Simulation summary

With HSE06 hybrid DFT, we obtain for the Sr$_{2}$Cu$_{3}$O$_{5}$ (001) surface (space group Immm, No. 71) (top layer Cu, then O, from the bulk band edges) an ionization energy of 5.84 eV. With r²SCAN with HSE06 band edges, we obtain for the Sc vacancy (V$_{\mathrm{Sc}}$) in Y$_{3}$ScO$_{6}$ (space group R-3, No. 148) (Wyckoff position 3b at (0, 0, 0.5)) a (2-/3-) CTL above the VBM of 2.04 eV and a (2-/3-) CTL below the CBM of 4.17 eV.